Calculated properties

* silicon (Si), bismuth–selenium complex (Bi_Si–Se_Si), charge 0, spin 1/2, about C3v symmetry, nucleus: Se with 3 Si at 2.42 to 2.44 Å and 1 Bi at 3.16 Å, part of the defect, 2.42 Å from the atom with the most spin: PBEsol on HSE06 geometries (remark: probably depends on the cell's size; the isotropic part lacks core polarization; in a test radical the isotropic part was over 25% off the all-electron value) isotropic part of the ⁷⁷Se hyperfine interaction 578 MHz, ⁷⁷Se anisotropic HFCC A_dip (A∥ = A_iso + 2A_dip) 13.5 MHz